bare Ru(0001), C atom (bonded to 3 C and Ru; one of 2 alike) of intact adsorbed tricarbonyl(2,3-dimethylbutadiene)ruthenium, coverage 0.99 per nm²
functional: r2SCAN ΔSCF on r2SCAN+rVV10 geometries
remark: its lab check passed, but had no case like this; at best metastable, as a reacted form is lower; a charge-transfer final state, so the main line may lie higher
binding energy of the C 1s photoemission line (zero at the Fermi level, calibrated using one measured line): 284.80 eV